Calculated properties

| Crystal | Space group | Case | Theory | Remark | Result |
|---|---|---|---|---|---|
| ordered Hf₀.₅Zr₀.₅O₂ | Pc, no. 7 | complex of O-site F and Hf-site La, ordered alloy, lowest-energy configuration for each charge state | r²SCAN | not checked against measurements | lowest principal value of the force dipole tensor at defect charge q = 0 (positive when it dilates the crystal) 15.6 eV; middle principal value of the elastic dipole tensor Pij at q = 0 (positive = expands the crystal) 19.5 eV; largest principal value of the elastic dipole tensor in charge state 0 (positive for lattice expansion) 21.0 eV |
| gas-phase dissociative ionization e⁻ + TaCl3(OEt) → TaCl3⁺ + OEt + 2 e⁻ | - | - | CCSD(T)//ωB97X-D3(BJ) | not checked against measurements; a structure keeps a stray imaginary mode | thermodynamic threshold energy at 0 K 12.15 eV |